Simulation summary

AbA BcB-stacked MoSe2 bilayer at 0° twist, biaxial strain of +1%, stacking sequence read from the bottom up, capital letters denote anions
functional: optB86b-vdW
remark: not checked against measurements
VB edge position relative to E_vac on the upper side: -5.280 eV
conduction-band minimum (CBM) measured from the upper-surface vacuum level: -4.151 eV

otherwise H-covered Si(110), reaction NH3(g) → NH2* + H* (dissociative adsorption) at two bonded surface atoms (bare Si and bare Si), 1.25 nm² cell
functional: rev-vdW-DF2//r2SCAN+rVV10
remark: not checked against measurements
E_ads before reaction (negative = bound): -1.43 eV
product energy referenced to the separated reactants: -2.25 eV

O2 as a molecular interstitial in an amorphous InGaZnO4 matrix, site: beside a void, form at q = 0: triplet O2, metal bonds: none on either O
functional: DD-PBE0
remark: a learned potential made the glass; not checked against measurements, and a related check on crystals missed; one site in one model; includes a lasting rearrangement of the glass
effective U of the defect: 0.76 eV

gas-phase reaction AlH2Cl → AlCl + H2
functional: transition-state theory on r2SCAN-D4//PBE0-D3(BJ) with Lindemann falloff
remark: the same calculation in ωB97M-V missed its lab check on main-group rates; the program warned about an electronic state
log10(k/s⁻¹) at 300 °C and 100 Pa N2: -15.4

(2×2) phase of fcc-site O on Ir(111) at 1/4 ML coverage, Zr atom (bonded to 4 N, and to O and Ir of the surface) of intact adsorbed Zr(NMe2)4, coverage 0.98 × 10¹⁴ cm⁻²
functional: RPBE ΔSCF on r2SCAN+rVV10 geometries
remark: its lab check passed, but had no case like this; its calibration, in a metal, may not carry over; less sure for a transition metal in a compound
Zr 3d5/2 BE (vs. E_F, one-point calibration to experiment): 180.04 eV

reaction of AlF3 with Si2H6 to form Al(SiH3)F2 and SiH3F in the gas phase
functional: CCSD(T)//ωB97X-D3(BJ)
remark: not checked against measurements
enthalpy of reaction at 298 K: 39.3 kJ/mol

4-layer stack of H-MoTe2 in AbA BcB AbA BcB stacking, bottom-up stacking notation, uppercase anions, clamped-ion calculation in an external out-of-plane field D/ε0 (up is positive), top-minus-bottom vacuum potential difference with the external ramp removed
functional: r2SCAN+rVV10
remark: not checked against measurements
potential step at an applied field of 2 V/nm: 4988.9 mV

one Au atom on free-standing graphene with a Stone-Wales defect, where it lands
functional: r2SCAN+rVV10
remark: the atom heals the defect
q_Bader(Au): -0.07 e
Hirshfeld spin moment of Au: 0.78 Bohr magnetons
net spin magnetization: 1 Bohr magnetons
minimum Au–C separation: 2.36 Å

EI fragmentation pathway CBr + e⁻ → C⁺ + Br + 2e⁻ (gas phase)
functional: r2SCAN-D4//ωB97X-D3(BJ)
remark: not checked against measurements
thermochemical reaction threshold ΔE(0 K): 15.26 eV

cleavage of the CuF–F bond in gas-phase CuF2
functional: PBE0-D3(BJ)//ωB97X-D3(BJ)
remark: not checked against measurements
dissociation energy at 0 K: 3.81 eV

gaseous SnCl⁻, triplet, anion of: tin monochloride
functional: ωB97X-D3(BJ)
zero-point energy E_ZP: 0.016 eV
harm. freq.: 261 cm^-1

elementary step Al(C2H5)F2* → AlF2* + C2H5* on Al-terminated γ-phase TiAl(110)
functional: harmonic transition-state theory on rev-vdW-DF2
remark: this method missed its lab check on barriers; no saddle was found on the path
decadic logarithm of the forward rate coefficient in s⁻¹ at 200 °C: 7.6
decadic logarithm of the forward rate coefficient in s⁻¹ at 300 °C: 8.7
decadic logarithm of the forward rate coefficient in s⁻¹ at 400 °C: 9.5
log10 of the reverse rate coefficient in s⁻¹ per surface site at 300 °C, for unit coverages of the reacting species: 12.6
log10 of the probability of reaction per surface impingement from the gas at 300 °C: 0.0

gaseous NOI, name: iodooxonitrogen
functional: ωB97M-V//ωB97X-D3(BJ)
lowest-energy spin multiplicity: 1

single F-for-O substitution in an amorphous oxide with cation composition In:Ga:Zn = 2:3:1, at an O site with original bond lengths of 1.85 and 2.02 Å (Ga–O) and 2.09 Å (In–O)
functional: HSE06
remark: a learned potential made the glass; not checked against measurements; one site in one model
energy of reaction of ½F2 with the oxygen vacancy of charge 0 to give a filled site of charge +1 (Fermi level at the bottom of the conduction band, negative if energetically favourable): -4.45 eV
energy of reaction of ½F2 with the oxygen vacancy of charge +2 to give a filled site of charge +1 (Fermi level at the bottom of the conduction band, negative if energetically favourable): -4.13 eV

clean W(110), reaction Hf(OtBu)4 → C16H35HfO4* + H* (by C-H scission; Hf(OtBu)4 = tetrakis(tert-butoxo)hafnium) at a full inhibitor layer of trimethoxy(propyl)silane (bound by Si(nPr)(OMe)3 → SiC5H13O2* + CH2O* + ½ H2; 2.0 per nm²), A = 1.48 nm² per cell
functional: r2SCAN+rVV10
remark: an unconfirmed saddle; the inhibitors move aside, over an unknown barrier
transition-state C–H distance (reacting atoms): 1.59 Å
transition-state H–W distance (reacting atoms): 1.82 Å
transition-state C–W distance (reacting atoms): 2.37 Å

gaseous Bi(NH2)3, name: triamidobismuth
functional: CCSD(T)//ωB97X-D3(BJ)
remark: not checked against measurements
vertical ionization energy: 8.49 eV
adiabatic ionization energy: 8.19 eV

[Ce(C2O4)(H2O)6]⁺(aq) + C2O4²⁻(aq) ⇌ [Ce(C2O4)2(H2O)4]⁻(aq) + 2 H2O, ligand, in any protonation state: oxalate
functional: r2SCAN-D4/SMD//B3LYP-D4 with 12 explicit outer waters
remark: the same calculation in ωB97M-V/SMD missed its lab check; the method's mean absolute error on like measurements is 1.9 log units; Ce's f orbital was held fixed, which can move it by several kJ/mol
log10 of the association constant at 25 °C: 3.4

titanium disilicide (TiSi2) in Cmcm, No. 63, H bound to the Si vacancy, symmetry-distinct Si site of lowest energy, 3 H–Ti and 3 H–Si contacts
functional: PBEsol on rescaled r2SCAN geometries
remark: not checked against measurements
binding energy of interstitial hydrogen to the vacancy excluding ZPE (positive for attraction): 1.09 eV
vacancy trap binding energy for the hydrogen interstitial (attraction positive, r2SCAN ZPVE included): 1.13 eV

amorphous In-Ga-Zn-O (In:Ga:Zn = 1:2:1), H atom (neighbours Ga at 1.69 Å (which has 4 O), In at 2.23 Å (4 O); nearest O at 2.56 and 2.69 Å) at an O vacancy holding one H (charge 0; as H on metal; the missing O was bonded to 2 In, 1 Ga and 1 Zn; nearest metals In at 1.7 Å, Zn at 1.9 Å, Ga at 2.5 Å, In at 2.7 Å and Zn at 3.9 Å)
functional: LAK on r2SCAN geometries
remark: not checked against measurements; a learned potential made the glass; this form is never the stable one in HSE06
isotropic hyperfine constant A_iso of ¹H: 132 MHz
¹H HFCC (smallest-magnitude principal component): 125 MHz
A_mid(¹H) (hyperfine principal value of intermediate magnitude): 127 MHz
largest-magnitude principal value of the ¹H hyperfine tensor: 146 MHz

gas-phase dissociation Mo(EtCp)2H2⁺ → Mo(EtCp)H2⁺ (rearranged) + EtCp
functional: ωB97M-V//ωB97X-D3(BJ)
remark: not checked against measurements
0 K dissociation energy: 5.34 eV

interstitial O near the interface of SiO2 on Si(001) under 1.5% biaxial compression, 6.0 Å into the amorphous SiO2 from interface 1, bonded to 2 Si at charge 0, bonded to 2 Si at charge -2, Fermi level at the VBM of Si, against O2 molecules
functional: HSE06
remark: one site in one model; the defect moves or rebonds away from this site; not checked against measurements
E_f (q = 0): 1.21 eV

α-alumina, aluminum-site tin (Sn_Al), defect charge of +1
functional: r2SCAN + T-matrix
remark: not checked against measurements; the defect's scattering is probably a little low; a weak resonance can come from the cell's size
resonant frequency of phonon–defect scattering: 4.8 THz

added Cu atom in a-GeSe, charge state 0, averaged over cells
functional: r2SCAN
remark: a learned potential made the glass; charge or spin leaves the guest in some cells; an electronic state is unsure
Q_Bader(Cu) at the initial minimum of the migration path: 0.32 e
total spin moment at the initial state (IS) of the hop: 1 Bohr magnetons
d_min(Cu–X), X = any atom, migration initial state: 2.34 Å
network deformation energy of the glass in the initial configuration of the diffusion hop: 1.11 eV

EtI adsorbed on Si0.5Ge0.5(100)-(2×1), with one H on each dimer atom, intact molecule, surface coverage 0.82 nm^-2
functional: r2SCAN+rVV10
remark: one random arrangement of the alloy
q_ads (Bader, net): 0.01 e
vacuum-level change caused by the adsorbate: -0.28 eV